crystal	system	functional	remark	transition level above valence band of amorphous La2O3 (+2/0) [eV]
V_O with 2 added F near the a-La2O3/a-SiO2 interface	1.8 Å into the amorphous La2O3 from interface 1	TASK	one site in one model; includes a wider rearrangement of the stack; involves a charge at which the stack's own anions bond to each other; the same calculation in HSE06 missed its lab check	0.73